Q: What does PET-MAD-S 1.6 (machine-learned potential) give for O$_{6}$Ra$_{2}$TaTl(110) (No. 225) (d$_{slab}$ = 12.0 Å)?
A: The surface energy γ is 1.00 J/m^2.

Task: estimate the hybrid DFT (HSE06) result for the (11-20) surface of SrAg2Zn (R3m) (4.5 Å film) (remark: doubtful: it includes the strain energy of another functional's geometry).
Answer: surface energy γ 0.63 J/m^2

Q: What does MS0 give for the (100) surface of Ni2MnGa (I4/mmm) (5.6 Å film) (remark: doubtful: it includes the strain energy of another functional's geometry)?
A: The surface energy γ is 2.04 J/m^2.

Q: What does DFT (r2SCAN) give for AlPt$_{5}$(010) (No. 65) (d$_{slab}$ = 17.5 Å)?
A: The surface energy γ is 1.82 J/m^2.

Q: What does DFT-PBEsol give for a (001) film of NiPt (ca. 8 Å thick, outermost nickel exchanged for cobalt)?
A: The mean nearest-neighbor separation is 2.577 Å, the thickness d from the bottommost to the topmost atom is 5.687 Å and the distance from a substituted site to the nearest host atom in the film is 2.566 Å.

Q: What does DFT-PBEsol give for AlOSr$_{3}$ (No. 221)?
A: The B$_{0}$ is 43 GPa.

Task: estimate the DFT (r2SCAN) result for an In-on-Ge substitution in BaGeNi (No. 62) (1-in-8 replacement).
Answer: mean density of states in a window of roughly ±0.4 eV centred on E$_{F}$ 0.585 states/eV per atom

Q: What does r2SCAN+rVV10 give for the (11-20) surface of InAl2NAs2 (P3m1) (5.8 Å film)?
A: The surface energy γ is 0.97 J/m^2.

Q: What does AM05 give for Hf substituting for Zr in Zr2Ni2GeSb (Fdd2) (1 in 8) (remark: doubtful: it includes the strain energy of another functional's geometry)?
A: The substitutional energy is 0.20 eV.

Q: What does DFT-PBEsol give for a Ge-on-Fe substitution in L21 AlCo$_{2}$Fe (1-in-8 replacement)?
A: The mean density of states in a window of roughly ±0.4 eV centred on E$_{F}$ is 0.460 states/eV per atom, the spin polarization near E$_{F}$ is -0.37 %, the total spin magnetic moment of the cell is 35.81 Bohr magnetons and the maximum atom-resolved spin moment is 2.763 Bohr magnetons.

Task: estimate the DFT (r2SCAN) result for the (100) surface of AgZnVO4 (I-4) (10.1 Å film).
Answer: electron affinity 4.69 eV

Task: estimate the hybrid DFT (HSE06) result for Ni$_{4}$Rh(110) (No. 139) (d$_{slab}$ = 3.6 Å) (remark: doubtful: the run may have ended in a false, metastable or unconverged electronic or spin state).
Answer: magnetic moment per atom 1.07 μ_B/atom